Computed values

compound & symmetry & system & method & remark & result & experiment \\
\hline
IrO2 & P42/mnm & - & PBEsol & - & lattice constant a 4.472 Å; lattice constant c 3.153 Å & a = 4.5, c = 3.15 Å (C4 (rutile) type) \\
Sr$_{15}$TaO$_{16}$ & #229 & - & PBEsol & - & lattice constant a 10.14 Å & - \\
AgCuSn & #216 & - & OFR2 & - & computed band gap 0.00 eV & - \\
TaMn$_2$Si(110) & #225 & 4.1 Å thin film & SevenNet-0 (machine-learned potential) & - & surface energy 2.31 J/m2 & - \\
chalcopyrite AgAlS$_2$ & - & - & r2SCAN & - & bulk modulus 71 GPa & - \\
TiTaSi & - & (100) surface slab, thickness ≈ 11 Å, indices referred to the ordered cell, Hf substituted for the outermost Ti & r2SCAN & - & work function 4.07 eV & - \\
NbVW & Imma & neutral W vacancy, 36-atom cell & r2SCAN & - & density of states within about 0.4 eV of the Fermi level 0.687 states/eV per atom & - \\
CaScPt2Al & I-4m2 & (100) surface, 10.4 Å film & r2SCAN & - & surface energy 1.19 J/m2 & - \\
La$_2$Rh$_3$Zn(10-10) & #194 & 9.6 Å thin film & HSE06 & doubtful: it includes the strain energy of another functional's geometry & surface energy 1.27 J/m2 & - \\
Sr$_5$Ag$_2$In & #69 & - & r2SCAN & - & lattice constant a 12.17 Å; lattice constant b 12.17 Å; lattice constant c 15.89 Å & - \\
BaBi4O6Cl2 & I4/mmm & neutral Bi vacancy (site 1 of 2), 26-atom cell & optB86b-vdW & - & density of states within about 0.4 eV of the Fermi level 0.720 states/eV per atom & - \\
CoPt2Cu4 & Immm & (100) surface, 6.7 Å film & r2SCAN & - & density of states within about 0.2 eV of the Fermi level 0.441 states/eV per atom; spin polarisation near the Fermi level -34.36 %; largest spin moment on one atom 2.252 μB & - \\
Y5Ir2 & - & (001) film, about 7 Å thick, with Co for the outermost Ir & r2SCAN & - & computed band gap 0.00 eV & - \\
Cs$_2$LiRhCl$_6$ & #164 & neutral Li antisite on the Cl site, vs. pure elements, 30 atoms/cell & r2SCAN & - & formation energy 1.62 eV & - \\
TaNb$_3$C$_2$N$_2$(11-20) & #187 & 7.5 Å thin film & PET-OMat-S (machine-learned potential) & - & surface energy 2.66 J/m2 & - \\
TiAl$_3$ & #12 & Sc-on-Ti substitution, sublattice concentration 1/9 & r2SCAN & - & lattice constant a 5.058 Å; lattice constant b 2.919 Å; lattice constant c 9.152 Å; mean distance from the doped site to its 12 nearest neighbours 2.924 Å; change in volume per atom 1.233 % & - \\
ZrV$_2$Ru$_3$(110) & #123 & 4.2 Å thin film & r2SCAN & - & mean distance to the nearest neighbour 2.496 Å; distance between the film's outermost nuclei 2.435 Å; shortest distance between two atoms 2.399 Å & - \\
ScTaS$_4$ & #10 & free-standing 2D crystal, 3 monolayers & rev-vdW-DF2 & - & ionization energy 6.19 eV & - \\
Sc7CBr12 & R3 & Se substituting for Br (site 3 of 4), 1 in 24 & PET-OMat-S (machine-learned potential) & - & substitution energy 0.62 eV & - \\
Cu$_8$In & #139 & - & r2SCAN & - & volume 12.5 Å³/atom & - \\
RhPtSi & F-43m & - & optB88-vdW & - & density of states within about 0.4 eV of the Fermi level 0.334 states/eV per atom & - \\
A15 Ta$_3$Au & #223 & Ag-on-Au substitution, sublattice concentration 1/8 & r2SCAN & - & substitution energy 1.26 eV & - \\
Na$_{16}$Ba$_6$N & #229 & neutral H at an interstitial site, periodic cell with 46 atoms & r2SCAN+D4 & - & density of states within about 0.4 eV of the Fermi level 0.695 states/eV per atom & - \\
Sc3TiIr4 & P4/mmm & (110) surface, 8.7 Å film & HISS & - & density of states within about 0.2 eV of the Fermi level 0.430 states/eV per atom & - \\